DFT results

According to transition-state theory on rev-vdW-DF2//r2SCAN+rVV10 (no better than guessing on published processes), the initial uptake of bis(tert-butylimido)bis(dimethylamido)molybdenum after the inhibitor 3-hexyne (100 Pa; a layer with a one-molecule gap in each cell wherever it stays) on bare Mo(110) vs. a-SiO2 (4.1 OH/nm²) (at 10 Pa precursor) (remark: this method missed its lab check on sticking probabilities; first steps on ideal surfaces, not a film's selectivity; one patch of a glass that a learned potential made; the slab has a lower form; this approach missed its lab check on selectivity; uptake on Mo(110) is rough; uptake on SiO2 may be too high) has a log10 of the ratio of the uptake rate on Mo(110) to that on SiO2 at 150 °C of -37.3, a log10 of the ratio of the uptake rate on Mo(110) to that on SiO2 at 250 °C of -32.4 and a log10 of the ratio of the uptake rate on Mo(110) to that on SiO2 at 350 °C of -29.0.